PbCd3SeTe3 in No. 25, under biaxial strain of -0.5% in the (001) plane by HLE17 (remark: doubtful) => electron effective mass 0.49 mₑ
RuFe2AlC (ruthenium iron aluminum carbide) in No. 123 by PBEsol => bulk modulus K 148 GPa
CoRuCu16 intermetallic in No. 12 by HSE12s => calculated band gap Eg 0.0 eV
Y5Ga4 intermetallic in No. 12, in the unit cell of La5Ga4 by MGGAC => calculated band gap Eg 0.0 eV